Simulation summary

r²SCAN gives Na2Nb2Sb2O (I4/mmm) a density of 5.47 g/cm³, an energy above competing phases of 92 meV/atom, a cohesive energy of 4.20 eV/atom and a states at Fermi level of 0.41 per eV per atom.
As measured, In2Te3 (F-43m) has a cohesive energy of 2.72 eV per atom (heats of formation). As measured, In2Te3 (cubic, F-43m) has a density of 5.75 g/cm³ (298 K). r2SCAN+rVV10 predicts that rhombohedral In₂Te₃ (R3m) (non-spin-polarized) has a density of 5.90 g/cm³ and a cohesive energy of 2.95 eV/atom.
r²SCAN gives orthorhombic Ca₂SnSiTe₆ (Pnma) a density of 4.50 g/cm³, an energy above competing phases of 143 meV/atom and a cohesive energy of 3.29 eV/atom.
r2SCAN+rVV10 predicts that tetragonal RaTe₃ (P4₂/ncm) has a density of 6.68 g/cm³, an energy above competing phases of 53 meV/atom and a cohesive energy of 3.29 eV/atom.
r2SCAN+rVV10 gives Cu2As (P4/nmm) (no spin) a density of 8.10 g/cm³, a cohesive energy of 3.77 eV/atom and a states at Fermi level of 0.313 per eV per atom.
r2SCAN+rVV10 gives CrHfO5 (Pnna) a density of 5.90 g/cm³, an energy above competing phases of 27 meV/atom and a cohesive energy of 6.13 eV/atom.
r2SCAN+rVV10 gives YCF7 (P21) a density of 3.32 g/cm³, an energy above competing phases of 53 meV/atom and a cohesive energy of 5.13 eV/atom.
r²SCAN gives monoclinic TiTaOs₈ (Pm) a density of 19.96 g/cm³, an energy above competing phases of 145 meV/atom, a cohesive energy of 7.86 eV/atom and a states at Fermi level of 0.91 per eV per atom.
r²SCAN gives tetragonal NbV₃Cr₄Al₄ (P4mm) a density of 5.43 g/cm³, an energy above competing phases of 105 meV/atom, a cohesive energy of 4.22 eV/atom and a states at Fermi level of 0.48 per eV per atom.
r²SCAN gives Al2B (P21/c) a density of 2.70 g/cm³, an energy above competing phases of 17 meV/atom, a cohesive energy of 4.47 eV/atom and a states at Fermi level of 0.08 per eV per atom.
r²SCAN gives monoclinic BiRuO₄ (P2₁) a density of 8.16 g/cm³, an energy above competing phases of 5 meV/atom and a cohesive energy of 4.52 eV/atom.
r2SCAN+U gives AlV2O4 (Cm) a density of 4.54 g/cm³ and an energy above competing phases of -49 meV/atom.
r²SCAN predicts that trigonal CrV₂CN₂ (P3m1) has a density of 6.38 g/cm³, an energy above competing phases of 125 meV/atom, a cohesive energy of 5.82 eV/atom and a states at Fermi level of 0.22 per eV per atom.
r²SCAN predicts that monoclinic Mn₅Al₂Si₃ (C2/m) has a density of 5.44 g/cm³, an energy above competing phases of 63 meV/atom, a cohesive energy of 4.02 eV/atom and a states at Fermi level of 0.54 per eV per atom.
r2SCAN+U predicts that CoWBO6 (P212121) has a density of 5.71 g/cm³.
r²SCAN predicts that trigonal Ti₆CO₂ (P-31m) has a density of 4.94 g/cm³, an energy above competing phases of 53 meV/atom, a cohesive energy of 6.14 eV/atom and a states at Fermi level of 0.78 per eV per atom.
Experimentally, BaBiO3 (orthorhombic) has a density of 7.88 g/cm³. r²SCAN predicts that monoclinic BaBiO3 (C2/m) has a density of 7.90 g/cm³, an energy above competing phases of -21 meV/atom and a cohesive energy of 4.56 eV/atom.
r2SCAN+rVV10 predicts that tetragonal Au₂MoO₄(CO₂) (I-4c2) has a density of 6.25 g/cm³, an energy above competing phases of 196 meV/atom and a cohesive energy of 4.93 eV/atom.
r²SCAN predicts that Nb3N4 (C2/m) has a density of 6.81 g/cm³, an energy above competing phases of 71 meV/atom, a cohesive energy of 6.64 eV/atom and a states at Fermi level of 0.39 per eV per atom.
r²SCAN predicts that rhombohedral U₄Co₃Ni (R3) has a density of 15.94 g/cm³, an energy above competing phases of 25 meV/atom, a cohesive energy of 5.23 eV/atom and a states at Fermi level of 0.94 per eV per atom.
r2SCAN+rVV10 gives triclinic Co₂NbMoS₆ (P1) a density of 5.08 g/cm³, an energy above competing phases of 183 meV/atom, a cohesive energy of 4.84 eV/atom and a states at Fermi level of 0.09 per eV per atom.
r²SCAN predicts that monoclinic SrAu₄S₃ (P2₁/m) has a density of 8.54 g/cm³, an energy above competing phases of 38 meV/atom, a cohesive energy of 3.71 eV/atom and a states at Fermi level of 0.01 per eV per atom.
Experiment gives RbAu (CsCl type, Pm-3m) a density of 6.78 g/cm³. r²SCAN predicts that RbAu (Cmcm) has a density of 6.51 g/cm³, an energy above competing phases of -14 meV/atom and a cohesive energy of 2.40 eV/atom.
r2SCAN+U predicts that tetragonal CeClF (P4₂/mmc) has a density of 3.92 g/cm³, an energy above competing phases of 278 meV/atom and a states at Fermi level of 0.50 per eV per atom.
r²SCAN gives monoclinic SrZr₂VN₅ (P2₁/c) a density of 5.12 g/cm³, an energy above competing phases of -36 meV/atom and a cohesive energy of 6.22 eV/atom.
r2SCAN+rVV10 predicts that monoclinic AgNbSiS₄ (P2/m) has a density of 4.13 g/cm³, an energy above competing phases of 54 meV/atom, a cohesive energy of 4.68 eV/atom and a states at Fermi level of 0.18 per eV per atom.
r²SCAN predicts that MnFe4N5 (I-4) has a density of 5.32 g/cm³, an energy above competing phases of 36 meV/atom, a cohesive energy of 4.78 eV/atom and a states at Fermi level of 0.27 per eV per atom.
r²SCAN gives Hf5Ti2B2 (I4/mmm) a density of 10.28 g/cm³, an energy above competing phases of 238 meV/atom, a cohesive energy of 6.11 eV/atom and a states at Fermi level of 1.16 per eV per atom.
r²SCAN gives triclinic SrInRhO₄ (P-1) a density of 6.12 g/cm³, an energy above competing phases of 20 meV/atom and a cohesive energy of 4.90 eV/atom.
r2SCAN+rVV10 gives monoclinic SnNb₂O₅ (P2₁/c) a density of 5.90 g/cm³, an energy above competing phases of 88 meV/atom and a cohesive energy of 6.38 eV/atom.
r²SCAN gives monoclinic Fe₆Zn (C2/m) a density of 7.96 g/cm³, an energy above competing phases of 18 meV/atom, a cohesive energy of 4.20 eV/atom and a states at Fermi level of 0.54 per eV per atom.
r2SCAN+U gives Li2Cr2[BO2(OH)]3(BO3) (P1) a density of 3.04 g/cm³ and an energy above competing phases of 118 meV/atom.